Computed values

the Σ49 (9-14)[11-2] symmetric tilt grain boundary in fcc Cu; RPBE (remark: the same calculation in r2SCAN missed its lab check); excess energy of the grain boundary per unit area: 0.839 J/m^2
Σ3 (11-1)/(-1-15)[1-10] asymmetric tilt grain boundary in rock-salt ZrN; r²SCAN (remark: not checked against measurements; a lower structure may exist); excess energy of the grain boundary per unit area: 2.075 J/m^2; excess volume per area, ΔV/A: 0.74 Å
asymmetric Σ3 (11 11 -1)/(115) tilt boundary about [1-10] in face-centred cubic rhodium; RPBE (remark: the same calculation in r2SCAN missed its lab check); excess energy of the grain boundary per unit area: 0.845 J/m^2
(50-52) boundary between twin-related grains of WC in the WC crystal structure; RPBE (remark: not checked against measurements); excess energy of the grain boundary per unit area: 3.276 J/m^2
Σ = 33 (225) STGB (misorientation axis [1-10]) in bcc molybdenum; GGA-PBEsol (remark: the same calculation in r2SCAN missed its lab check); excess energy of the grain boundary per unit area: 1.716 J/m^2
asymmetric Σ3 (441)/(225) tilt boundary about [1-10] in face-centred cubic aluminum; GGA-PBEsol (remark: the same calculation in r2SCAN missed its lab check); excess energy of the grain boundary per unit area: 0.234 J/m^2
Σ3 (55-1)/(117) asymmetric tilt boundary with a [1-10] tilt axis in diamond-structured Si; r²SCAN (remark: not checked against measurements; may depend on the cell's size); excess energy of the grain boundary per unit area: 0.538 J/m^2; GB excess volume per unit area: 0.07 Å
Σ5 (001) twist grain boundary in fluorite CoSi2; r²SCAN (remark: not checked against measurements; a lower structure may exist); excess energy of the grain boundary per unit area: 1.319 J/m^2; excess volume per area, ΔV/A: 0.15 Å
asymmetric 52.2° grain boundary (3 -4 0)/(2 -11 10) (Σ75) in L12 Al3Sc; GGA-PBEsol (remark: not checked against measurements); excess energy of the grain boundary per unit area: 1.14 J/m^2
the Σ21 (541)[-111] symmetric tilt grain boundary in CsCl-type IrAl; r²SCAN (remark: not checked against measurements); excess energy of the grain boundary per unit area: 1.313 J/m^2; excess volume per area, ΔV/A: 0.35 Å
the Σ13 (510)[001] symmetric tilt grain boundary in bcc Nb; RPBE (remark: the same calculation in r2SCAN missed its lab check); excess energy of the grain boundary per unit area: 1.064 J/m^2
(410)[001] symmetric tilt CSL boundary (Σ = 17) in B1-phase MgO; r²SCAN (remark: not checked against measurements); excess energy of the grain boundary per unit area: 1.730 J/m^2; GB excess volume per unit area: 1.25 Å
Σ5(310)[001] symmetric tilt GB in fcc Ir; r²SCAN (remark: this method missed its lab check); excess energy of the grain boundary per unit area: 1.66 J/m^2; excess volume per area, ΔV/A: 0.41 Å
Σ31 (651)[-111] symmetric tilt grain boundary in CsCl-type RhAl; r²SCAN (remark: not checked against measurements); excess energy of the grain boundary per unit area: 1.406 J/m^2; excess volume per area, ΔV/A: 0.33 Å
the Σ65 (970)[001] symmetric tilt grain boundary in bcc Ta; GGA-PBEsol (remark: the same calculation in r2SCAN missed its lab check; may depend on the cell's size); excess energy of the grain boundary per unit area: 0.951 J/m^2
[1-210]-tilt (30-35) symmetric grain boundary in hexagonal close-packed ruthenium; RPBE (remark: the same calculation in r2SCAN missed its lab check); excess energy of the grain boundary per unit area: 1.581 J/m^2
Σ77 (645)[11-2] symmetric tilt grain boundary in bcc W; r²SCAN (remark: this method missed its lab check); excess energy of the grain boundary per unit area: 2.717 J/m^2; excess volume per area, ΔV/A: 0.28 Å
Σ19 (331)[1-10] symmetric tilt grain boundary in rock-salt HfN; GGA-PBEsol (remark: not checked against measurements); excess energy of the grain boundary per unit area: 2.214 J/m^2
the (11-28) twin boundary in WC-type TaN; r²SCAN (remark: not checked against measurements); excess energy of the grain boundary per unit area: 2.765 J/m^2; GB excess volume per unit area: 0.35 Å
Σ51 (551)[1-10] symmetric tilt grain boundary in diamond-cubic C; r²SCAN (remark: not checked against measurements); excess energy of the grain boundary per unit area: 2.536 J/m^2; GB excess volume per unit area: 0.06 Å
Σ5 (210)[001] symmetric tilt grain boundary in diamond-cubic Ge; HSE06 (remark: not checked against measurements); excess energy of the grain boundary per unit area: 0.347 J/m^2
82° asymmetric boundary joining the (-5 5 -6) and (2 1 -1) faces of two theta-CuAl₂ grains; GGA-PBEsol (remark: not checked against measurements; sensitive to the k-points); excess energy of the grain boundary per unit area: 0.34 J/m^2
Σ29 (423)[11-2] symmetric tilt grain boundary in CsCl-type RuAl; GGA-PBEsol (remark: not checked against measurements); excess energy of the grain boundary per unit area: 1.511 J/m^2
Σ3 (441)/(225)[1-10] asymmetric tilt interface of CsCl-structured NiAl; r²SCAN (remark: not checked against measurements; a lower structure may exist); excess energy of the grain boundary per unit area: 0.837 J/m^2; excess volume per area, ΔV/A: 0.33 Å
Σ17 (223)[1-10] symmetric tilt grain boundary in rock-salt TiN; r²SCAN (remark: not checked against measurements); excess energy of the grain boundary per unit area: 2.433 J/m^2; excess volume per area, ΔV/A: 0.37 Å
asymmetric 65° grain boundary (5 -2 11)/(-6 -1 9) in D022 Al3Ti; RPBE (remark: not checked against measurements); excess energy of the grain boundary per unit area: 1.09 J/m^2
the (413) twin boundary in C11b MoSi2; GGA-PBEsol (remark: not checked against measurements); excess energy of the grain boundary per unit area: 2.190 J/m^2
the asymmetric 83° grain boundary (1 0 -1)/(-3 3 -2) in C11b WSi2; GGA-PBEsol (remark: not checked against measurements); excess energy of the grain boundary per unit area: 1.79 J/m^2